compound, symmetry, case, functional, remark, result
amorphous InGaZnO4 with 6.9 OH per nm², -, "In atom (in ClHInO; bonded to O and Cl, and to 3 O of the surface) of the adsorbed product of the step O-InCl2* + H2O → O-InCl(OH)* + HCl (earlier: InCl3 monomer binds at O-H and loses Cl as HCl), coverage 0.86 per nm²", r2SCAN ΔSCF on r2SCAN+rVV10 geometries, "not checked against measurements; one small patch, and a learned potential made the glass; the surface is metastable, as it has a lower form; the product may have lower forms", core-level In 3d5/2 binding-energy shift (relative to In bonded to 3 Cl in gaseous InCl3) -3.39 eV; initial-state part of the In 3d5/2 shift (relative to In bonded to 3 Cl in gaseous InCl3) -2.17 eV; final-state (screening) part of the In 3d5/2 shift (relative to In bonded to 3 Cl in gaseous InCl3) -1.22 eV
HfZrO4, Pc, "pair made of yttrium incorporated on the hafnium sublattice and aluminum incorporated on the hafnium sublattice, polar orthorhombic phase, Hf and Zr in alternate (001) planes, charge -1, spin 1/2, about C1 symmetry, nucleus: O with 1 Al at 1.99 Å, 1 Hf at 2.06 Å, 1 Zr at 2.21 Å and 1 O at 2.29 Å, 2.29 Å from the atom with the most spin", HSE06, this charge is never the stable one, net p spin on the atom (in its PAW sphere) 0.214 electrons
AlAs, -, "aluminum vacancy defect, M_tot = 3 μ_B at q = 0, M_tot = 2 μ_B at q = -1", HSE06, the spin is unsure; such values missed their lab check, "relaxation energy (charge 0, from the geometry of charge -1) 0.26 eV; Huang Rhys factor (charge 0, from the geometry of charge -1) 21; effective phonon energy (charge 0, along the 0/-1 configuration coordinate) 11 meV; relaxation energy (charge -1, from the geometry of charge 0) 0.30 eV; Huang Rhys factor (charge -1, from the geometry of charge 0) 21; effective phonon energy (charge -1, along the 0/-1 configuration coordinate) 14 meV"
bare InP(111)A(2×2) slab, -, "reaction AsH2C(CH3)3(g) → AsHC(CH3)3* + H* (dissociative adsorption; AsHC(CH3)3 goes to the In atom and H to the P atom) at two bonded surface atoms (bare In and bare P), 1.80 nm² surface cell", HSE06-D3(BJ)//r2SCAN+rVV10, not checked against measurements, adsorption energy before reaction (negative if bound) -0.89 eV; reaction energy (from the separated reactants to the product) -1.14 eV
"layered hexagonal GaN co-doped with 8.33 cat% Mg and 8.33 cat% Ti, held flat", -, "on a wurtzite-phase (0001) template at +2% epitaxial strain, single quasirandom Ga40Mg4Ti4N48 supercell", r2SCAN+rVV10, not checked against measurements, energy relative to the wurtzite film 355.1 meV per formula unit
MgAl2O4 spinel, Fd-3m, erbium incorporated on the magnesium sublattice, r2SCAN with HSE06 band edges + a polaron self-interaction correction, such peaks were too low in GaN; this method missed its lab check on levels, emission peak if radiative (hole capture at charge 0) 5.51 eV
substitutional lanthanum (La_Al) with additional hydrogen near the a-Al2O3/a-InGaZnO4 heterointerface, -, 1.1 Å from interface 1 on the amorphous Al2O3 side, r²SCAN, one site in one model; shallow levels aren't counted; includes a wider rearrangement of the stack, stable charge across the gap of amorphous InGaZnO4 1 e
TiSi2, Fddd, "fluorine atoms randomly occupying silicon lattice sites, 2.9 defects per 100 lattice sites, i.e. 4% of the Si sublattice", PBEsol, -, "root-mean-square displacement of the atoms from their lattice sites 0.12 Å; largest principal strain against the perfect crystal at equal volume (in any cell, uncertain by up to 2 points) 0.5 %"
adsorbate-free wurtzite-structure ZnO(10-10), -, "ordered monolayer of the phosphonic acid C11H23O3P (R-PO(OH)2 → RPO3H* + H*, R = undec-10-enyl, H* on a surface anion), 2.39 molecules/nm², 2 per cell", optB88-vdW on rev-vdW-DF2 geometries, "not checked against measurements; protons moved, so the layer isn't quite the equation's product", "reaction energy per molecule (from the uncoated surface and the gas, negative if favourable) -4.39 eV"
amorphous Ga2O3, -, "Ga atom (bonded to 4 O at 1.85 to 1.89 Å), defect-free, quenched sample 6", HSE06 on r2SCAN geometries, such values missed their lab check; a learned potential made the glass, quadrupole coupling C_Q of ⁷¹Ga 19.0 MHz
out-diffusion of B at Si-terminated MnP-structured RhSi(011), -, "lattice parameters ordered b < a < c, 1.3 atoms nm⁻² B, B moving from its lowest-energy site at 0–2.15 Å depth up to its lowest-energy site on the surface", RPBE + harmonic transition-state theory on rescaled rev-vdW-DF2 geometries and vibrations, "not checked against measurements; metastable, as a structure with a displaced host atom lies lower", log10 of the rate constant in s⁻¹ (200 °C) 5.9; log10 of the rate constant in s⁻¹ (300 °C) 7.1; log10 of the rate constant in s⁻¹ (400 °C) 8.0
(0001)-oriented alpha-quartz SiO2 substrate with 9.7 geminal surface hydroxyls per nm², -, "ordered monolayer of the aminosilane C22H49NSi (O-H* + R-SiMe2(NMe2) → O-SiMe2R* + HNMe2, R = octadecyl), 3.25 molecules/nm², 2 per cell", rev-vdW-DF2, this kind of calculation missed its lab check; such changes were mostly too negative, "change in work function on coating (the step in the vacuum level, with no band bending) -1.39 eV"
otherwise clean GaSb(110), -, "reaction C2H5* + H* → C2H6(g) (recombinative desorption) at two top atoms that face each other across a trough (Ga-C2H5 and Sb-H), 1.58 nm² cell", r2SCAN+rVV10, -, C-H distance at the transition state (a bond that the reaction forms) 1.58 Å; Ga-C distance at the transition state (a bond that the reaction breaks) 2.19 Å; Sb-H distance at the transition state (a bond that the reaction breaks) 1.95 Å; lower bound on the transition state's imaginary frequency 1135 cm-1
a shorted capacitor of polar (Pca21) Hf0.5Zr0.5O2 (001) between Ta-ended TaN(111) electrodes, -, "8 cation planes thick, ordered alloy, rock-salt TaN strained to fit the film, abrupt single-domain model, polarization counted from cubic fluorite, with 1 O removed for each outermost cation at its top interface", TASK on r2SCAN+rVV10 geometries, "not checked against measurements; an electrode reconstructed; such voltages were far off in lab checks, mostly with the wrong sign", "built-in voltage (top electron barrier minus bottom, at zero displacement field) -0.48 V"
Ga3AlP4, P-43m, "zinc at an interstitial site, ordered alloy", r²SCAN, the guest may have taken a host atom's site, "distance from the Zn atom to its nearest neighbour, P (charge 0) 2.24 Å"
Si0.5Ge0.5(100)(2×1) with one H on each dimer atom and 2.4 HCl per nm² adsorbed onto it, -, 1.23 nm² surface cell, r2SCAN+rVV10, "a rebuilt layer, which a real surface needn't reach; from a provisional projection; one random arrangement of the alloy", "mean ICOHP of the intact back bonds to Ge, Si before the modification (surface Ge bonded to 1 H of the added atoms) -5.30 eV; mean ICOHP of the intact back bonds to Ge, Si after the modification (surface Ge bonded to 1 H of the added atoms) -5.44 eV"